{"compound": "intermediate in the aqueous cleavage of the Si-N bond of Si(NH2)-NH at a corner of the cage Si4(NH)6, whose other corners bear H (a cluster model of silicon nitride) by water (helped by H3PO4)", "system": "3 further explicit waters, etchant at 1 mol/L, associative path; at this point: adduct", "method": "B3LYP-D4/C-PCM", "Si–N_LG distance (LG: leaving group) [Å]": 2.002, "new Si–O bond length [Å]": 1.918, "new bond–leaving group bond angle [degrees]": 177}
{"compound": "first intermediate in the aqueous cleavage of the Si-N bond of Si(NHSiH3)2(OH)-NHSiH3 (a cluster model of silicon nitride) by F⁻", "system": "3 further explicit waters, etchant at 1 mol/L, associative path; at this point: adduct", "method": "B3LYP-D4/C-PCM", "Si–N_LG distance (LG: leaving group) [Å]": 1.744, "new Si–F bond length [Å]": 1.797, "new bond–leaving group bond angle [degrees]": 88}
{"compound": "third saddle point on the path by which HF cleaves the Si–N bond of the silicon nitride model compound Si(NH₂)₂F-NHSiH₃ in water", "system": "6 further explicit waters, etchant at 1 mol/L, associative path; at this point: H transfer", "method": "B3LYP-D4/C-PCM", "Si–N_LG distance (LG: leaving group) [Å]": 1.782, "unsigned wavenumber of the imaginary mode [cm⁻¹]": 690}
{"compound": "gaseous Si(NMe2)3(SH)", "method": "PBE0-D3(BJ)", "coordination bond length Si-N, central atom to ligand [Å]": 1.717, "coordination bond length Si-S, central atom to ligand [Å]": 2.162, "IAO partial charge of the central Si atom [e]": 1.34, "central-atom Si charge from Bader charge analysis [e]": 3.06}
{"compound": "third transition state in the aqueous cleavage of the Si-N bond of Si(OSiH3)2(NH2)-NHSiH3 (a cluster model of silicon oxynitride) by acid hydrolysis with H3O⁺", "system": "3 further explicit waters, etchant at 1 mol/L, associative path; at this point: H transfer", "method": "B3LYP-D4/C-PCM", "Si–N_LG distance (LG: leaving group) [Å]": 1.802, "unsigned wavenumber of the imaginary mode [cm⁻¹]": 929}
{"compound": "the fifth transition state in the aqueous cleavage of the Si-N bond of Si(NH2)3-NHSiH3 (a cluster model of silicon nitride) by water (helped by H3PO4)", "system": "3 further explicit waters, etchant at 1 mol/L, associative path; at this point: H transfer", "method": "B3LYP-D4/C-PCM", "Si–N_LG distance (LG: leaving group) [Å]": 1.979, "unsigned wavenumber of the imaginary mode [cm⁻¹]": 883}
{"compound": "fourth transition state in the aqueous cleavage of the Si-N bond of Si(NH2)2F-NHSiH3 (a cluster model of silicon nitride) by water (helped by H2PO4⁻)", "system": "3 further explicit waters, etchant at 1 mol/L, associative path; at this point: H transfer", "method": "B3LYP-D4/C-PCM", "Si–N_LG distance (LG: leaving group) [Å]": 1.746, "unsigned wavenumber of the imaginary mode [cm⁻¹]": 961}
{"compound": "the fourth transition state in the aqueous cleavage of the Si-N bond of Si(NH2)F2-NH2 (a cluster model of silicon nitride) by F⁻", "system": "3 further explicit waters, etchant at 1 mol/L, associative path; at this point: Si-F forms", "method": "B3LYP-D4/C-PCM", "Si–N_LG distance (LG: leaving group) [Å]": 1.928, "unsigned wavenumber of the imaginary mode [cm⁻¹]": 148, "Si-F distance (forming bond) [Å]": 2.398, "∠(incoming group···central atom–leaving group) [degrees]": 72}
{"compound": "the first intermediate in the aqueous cleavage of the Si-N bond of Si(OSiH3)3-NHSiH3 (a cluster model of silicon oxynitride) by F⁻", "system": "3 further explicit waters, etchant at 1 mol/L, associative path; at this point: adduct", "method": "B3LYP-D4/C-PCM", "Si–N_LG distance (LG: leaving group) [Å]": 1.753}
{"compound": "fifth intermediate in the aqueous cleavage of the Si-N bond of Si(NH2)3-NH2 (a cluster model of silicon nitride) by water (helped by H2PO4⁻)", "system": "3 further explicit waters, etchant at 1 mol/L, associative path; at this point: adduct", "method": "B3LYP-D4/C-PCM", "Si–N_LG distance (LG: leaving group) [Å]": 1.844}
{"compound": "the third transition state in the aqueous cleavage of the Si-N bond of SiH(OH)2-NHSiH3 (a cluster model of silicon nitride) by HF2⁻", "system": "3 further explicit waters, etchant at 1 mol/L, associative path; at this point: Si-N breaks", "method": "B3LYP-D4/C-PCM", "Si–N_LG distance (LG: leaving group) [Å]": 2.886, "unsigned wavenumber of the imaginary mode [cm⁻¹]": 115}
{"compound": "the first intermediate in the aqueous cleavage of the Si-N bond of Si(OH)F2-NHSiH3 (a cluster model of silicon nitride) by HF with H3O⁺", "system": "3 further explicit waters, etchant at 1 mol/L, its parts already together, associative path; at this point: adduct", "method": "B3LYP-D4/C-PCM", "Si–N_LG distance (LG: leaving group) [Å]": 1.735}
{"compound": "fourth transition state in the aqueous cleavage of the Si-N bond of Si(NH2)2F-NHSiH3 (a cluster model of silicon nitride) by HF2⁻", "system": "2 further explicit waters, etchant at 1 mol/L, associative path; at this point: H transfer", "method": "B3LYP-D4/C-PCM", "Si–N_LG distance (LG: leaving group) [Å]": 1.916, "unsigned wavenumber of the imaginary mode [cm⁻¹]": 907}
{"compound": "fifth transition state in the aqueous cleavage of the Si-N bond of Si(NH2)3-NHSi(OH)3 (a cluster model of silicon nitride) by water", "system": "3 further explicit waters, in pure water, associative path; at this point: Si-N breaks", "method": "B3LYP-D4/C-PCM", "Si–N_LG distance (LG: leaving group) [Å]": 2.757, "unsigned wavenumber of the imaginary mode [cm⁻¹]": 41}
{"compound": "third saddle point on the path by which H₃PO₄ cleaves the Si–N bond of the silicon nitride model compound Si(NHSiH₃)₂F-NHSiH₃ in water", "system": "3 further explicit waters, etchant at 1 mol/L, associative path; at this point: Si-N breaks", "method": "B3LYP-D4/C-PCM", "Si–N_LG distance (LG: leaving group) [Å]": 3.254, "unsigned wavenumber of the imaginary mode [cm⁻¹]": 40}
{"compound": "second intermediate in the aqueous cleavage of the Si-N bond of Si(NH2)3-N(SiH3)2 (a cluster model of silicon nitride) by water (helped by H2PO4⁻)", "system": "3 further explicit waters, etchant at 1 mol/L, associative path; at this point: adduct", "method": "B3LYP-D4/C-PCM", "Si–N_LG distance (LG: leaving group) [Å]": 1.776, "new Si–O bond length [Å]": 1.745, "new bond–leaving group bond angle [degrees]": 99}
{"compound": "second transition state for cleavage of the Si-N bond in the silicon nitride cluster model Si(NH₂)₃-NH₂ by aqueous HF₂⁻", "system": "3 further explicit waters, etchant at 1 mol/L, associative path; at this point: Si-N breaks", "method": "B3LYP-D4/C-PCM", "Si–N_LG distance (LG: leaving group) [Å]": 2.522, "unsigned wavenumber of the imaginary mode [cm⁻¹]": 129}
{"compound": "second intermediate in the aqueous cleavage of the Si-N bond of Si(NH2)2F-NHSiH3 (a cluster model of silicon nitride) by two HF", "system": "3 further explicit waters, etchant at 1 mol/L, its parts already together, associative path; at this point: adduct", "method": "B3LYP-D4/C-PCM", "Si–N_LG distance (LG: leaving group) [Å]": 1.704}
{"compound": "third intermediate in the aqueous cleavage of the Si-N bond of Si(NH2)2F-NHSiH3 (a cluster model of silicon nitride) by acid hydrolysis with H3O⁺", "system": "4 further explicit waters, etchant at 1 mol/L, associative path; at this point: adduct", "method": "B3LYP-D4/C-PCM", "Si–N_LG distance (LG: leaving group) [Å]": 1.967, "new Si–O bond length [Å]": 1.649, "new bond–leaving group bond angle [degrees]": 87}
{"compound": "solute Si(NH₂)₃-N(SiH₃)₂ in liquid H2O", "system": "starting species, no attack yet on the dash-marked bond", "method": "B3LYP-D4/C-PCM", "Si–N_LG distance (LG: leaving group) [Å]": 1.753}
{"compound": "first intermediate formed when water, aided by H₂SO₄, cleaves the Si-N bond of the silicon nitride model cluster SiF₃-N(SiH₃)₂ in aqueous solution", "system": "3 further explicit waters, etchant at 1 mol/L, its parts already together, associative path; at this point: adduct", "method": "B3LYP-D4/C-PCM", "Si–N_LG distance (LG: leaving group) [Å]": 1.736, "new Si–O bond length [Å]": 1.713, "new bond–leaving group bond angle [degrees]": 122}
{"compound": "transition state of the gas-phase reaction Si(CH3)3(NHSi(CH3)3) + SiF(OH)(OSiH3)2 → Si(CH3)3(OSiF(OSiH3)2) + Si(CH3)3(NH2)", "system": "singlet path; second reactant: a molecular model of a silanol beside a fluoride; surface modeled: silica", "method": "ωB97X-D3(BJ)", "length of the breaking Si–N bond [Å]": 1.89, "Mayer bond order of the breaking Si–N bond": 0.78, "length of the breaking H–O bond [Å]": 1.74, "Mayer bond order of the breaking H–O bond": 0.09, "Si-O distance (forming bond) [Å]": 2.29, "Mayer bond order between the bond-forming Si and O atoms": 0.31}
{"compound": "the first transition state in the aqueous cleavage of the Si-N bond of Si(NH2)(OH)2-NH2 (a cluster model of silicon nitride) by water (helped by H3PO4)", "system": "3 further explicit waters, etchant at 1 mol/L, associative path; at this point: Si-O forms", "method": "B3LYP-D4/C-PCM", "Si–N_LG distance (LG: leaving group) [Å]": 1.885, "unsigned wavenumber of the imaginary mode [cm⁻¹]": 125, "Si-O distance (forming bond) [Å]": 2.380, "∠(incoming group···central atom–leaving group) [degrees]": 176}
{"compound": "gas-phase TS connecting the reactants C₆H₅NH₂ and SiF(OSiH₃)₃ with the products HF and Si(OSiH₃)₃(NHC₆H₅)", "system": "singlet path; second reactant: a molecular model of a fluoride; surface modeled: silica", "method": "ωB97X-D3(BJ)", "Si-N distance (forming bond) [Å]": 1.86, "Mayer bond order between the bond-forming Si and N atoms": 0.83}